According to HSE06 hybrid DFT, MgZnO2 (space group Cm) has a formation enthalpy of -2.1 eV atom⁻¹.